Simulation summary

Crystal	System	Theory	Remark	Core-level In 3d binding-energy shift (relative to its element's mean in the defect-free film) [eV]
a-InGaZnO (In:Ga:Zn = 10:1:1)	In atom (neighbours O at 2.09, 2.11, 2.19, 2.25, 2.26 and 2.37 Å; nearest metal Zn at 3.05 Å; 3.0 Å from the defect) at interstitial H (charge +1; as a hydroxyl; nearest metals Zn at 2.5 Å, In at 2.8 Å, In at 2.9 Å, In at 2.9 Å and In at 3.0 Å)	r2SCAN ΔSCF	not checked against measurements; a learned potential made the glass; without the cell's charged background, about 0.2 eV higher per unit of positive charge	-0.04